{"compound": "LuCuTe₂", "space_group": "P3m1, No. 156", "method": "r2SCANh", "total magnetic moment per atom [μ_B/atom]": 0.0}
{"compound": "MgZn₃Se₄", "space_group": "I-42m, No. 121", "method": "r2SCAN+rVV10", "r2SCAN-BTE κl ∥ a at 300 K [W m⁻¹ K⁻¹]": 13.09, "b-axis lattice thermal conductivity at 300 K from the Boltzmann transport equation with r2SCAN [W m⁻¹ K⁻¹]": 13.09, "lattice thermal conductivity along the c axis at 300 K (BTE, r2SCAN) [W m⁻¹ K⁻¹]": 13.00, "phonon mean free path at 50% cumulative lattice thermal conductivity at 300 K (BTE, r2SCAN) [nm]": 178.2, "lattice contribution to the thermal conductivity at 300 K (directional average, single isotope per element, r2SCAN + BTE) [W m⁻¹ K⁻¹]": 13.59, "Γ_4ph/Γ_total of heat-carrying phonons at 300 K (r2SCAN, BTE) [%]": 15.5}
{"compound": "Mg5VO6", "space_group": "C2/m", "method": "r2SCAN", "computed electronic band gap [eV]": 2.1}
{"compound": "CuGa₂AsSe₂", "space_group": "I-4m2, No. 119", "system": "temperature: 300, grain: 1", "method": "HSE06", "lattice thermal conductivity (LTC) along the highest-LTC direction, HSE06-BTE, 300 K [W m⁻¹ K⁻¹]": 9.69, "orientation-averaged phonon thermal conductivity at 300 K excluding phonon-isotope scattering (BTE with the HSE06 hybrid functional) [W m⁻¹ K⁻¹]": 8.62, "fractional four-phonon scattering rate Γ4/Γ_tot of heat-carrying phonons at 300 K from the HSE06 Boltzmann transport equation (BTE) [%]": 14.0, "κ-weighted median phonon MFP (HSE06, BTE, 300 K) [nm]": 118.3, "κph(300 K) along a from HSE06 Boltzmann transport calculations [W m⁻¹ K⁻¹]": 9.69, "κL along b at 300 K (BTE, HSE06) [W m⁻¹ K⁻¹]": 9.69}
{"compound": "In₂SnTe", "space_group": "I-42d, No. 122", "method": "HSE06+D3", "total magnetic moment per atom [μ_B/atom]": 0.0}
{"compound": "Zn2SnGeN4", "space_group": "Pc", "system": "temperature: 300", "method": "r2SCAN", "lattice thermal conductivity along the c axis at 300 K (BTE, r2SCAN) [W m⁻¹ K⁻¹]": 47.62}
{"compound": "almandine (Fe₃Al₂Si₃O₁₂)", "method": "r2SCAN+U", "remark": "without LO-TO splitting", "maximum zone-center phonon frequency (no LO-TO splitting) [cm⁻¹]": 1040}
{"compound": "SnB₂O₃F₂", "space_group": "P31m, No. 157", "method": "HSE06", "computed direct band gap [eV]": 5.97}